According to r2SCAN, Fe_Co (13-fold site) in Ti3Co2 [P4/mmm, No. 123] (1 in 16) has a mean density of states in a window of roughly ±0.4 eV centred on E_F of 0.778 states/eV per atom, a spin polarization near the Fermi level of 33.55 % and a highest spin moment of any atom of 1.386 μB.
According to PBEsol+D3, P_C (next to 4 Sn) in Sn2Si2CGe3 [Cmm2, No. 35] (25% P) has a mean density of states in a window of roughly ±0.4 eV centred on E_F of 0.108 states/eV per atom.
At the vdW-DF-C09 level, Ir10CoAu [C2/m, No. 12] shows a mean density of states in a window of roughly ±0.4 eV centred on E_F of 1.222 states/eV per atom.
According to GFN1-xTB (tight binding), 1T-NbS2 has a mean density of states in a window of roughly ±0.4 eV centred on E_F of 0.929 states/eV per atom.
According to LDA, a neutral As-on-Au antisite in Ti4AuC2As [P-6m2] (32-atom cell) has a mean density of states in a window of roughly ±0.4 eV centred on E_F of 0.661 states/eV per atom.
At the SCAN level, Mg4ZrNb3N8 [R-3m] shows a mean density of states in a window of roughly ±0.4 eV centred on E_F of 0.267 states/eV per atom.
At the r2SCAN level, V_P× in Mo2AsP [P-6m2, No. 187] (36-atom cell) shows a mean density of states in a window of roughly ±0.4 eV centred on E_F of 0.535 states/eV per atom.
At the r2SCAN level, Ca_Mg in Mg2In3MnS8 [R-3m, No. 166] (1 in 4) shows a mean density of states in a window of roughly ±0.4 eV centred on E_F of 0.122 states/eV per atom, a spin polarization near the Fermi level of 99.67 %, a net spin magnetization integrated over the cell of 8 μB and a highest spin moment of any atom of 4.379 μB.
At the vdW-DF-C09 level, Fe_Pt (site 7 of 7) in Pt7NiSi8 [Pm, No. 6] (1 in 14) shows a mean density of states in a window of roughly ±0.4 eV centred on E_F of 0.257 states/eV per atom.
According to r2SCAN, Nb_Al in γ′-Ni3Al (1 in 8) has a mean density of states in a window of roughly ±0.4 eV centred on E_F of 0.590 states/eV per atom, a spin polarization near the Fermi level of -45.00 % and a highest spin moment of any atom of 0.313 μB.
According to BEEF-vdW, V_Pt× (next to 8 Pt and 4 Y) in YHfPt6 [P4/mmm, No. 123] (32-atom cell) has a mean density of states in a window of roughly ±0.4 eV centred on E_F of 0.478 states/eV per atom.
According to r2SCAN, Pt3Al [Pm-3m] has a mean density of states in a window of roughly ±0.4 eV centred on E_F of 0.575 states/eV per atom.
At the optB88-vdW level, In_Ge in Zr3RuAl3Ge2 [P31m, No. 157] (1 in 6) shows a mean density of states in a window of roughly ±0.4 eV centred on E_F of 0.543 states/eV per atom.
According to MS-PBEl, Ti substituting for Zr in Zr2Fe2In [P4/mbm] (1 in 12) (remark: doubtful) has a mean density of states in a window of roughly ±0.4 eV centred on E_F of 0.726 states/eV per atom, a spin polarization near the Fermi level of -5.89 %, a net spin magnetization integrated over the cell of 18.84 μB and a highest spin moment of any atom of 2.137 μB.
According to HSE06, As_S× in La8AsTe4S3 [R-3m, No. 166] (32-atom cell) has a mean density of states in a window of roughly ±0.4 eV centred on E_F of 0.351 states/eV per atom.
According to SCAN+rVV10, Ag9Cu3Sn4 [Pm] (remark: doubtful) has a mean density of states in a window of roughly ±0.4 eV centred on E_F of 0.279 states/eV per atom.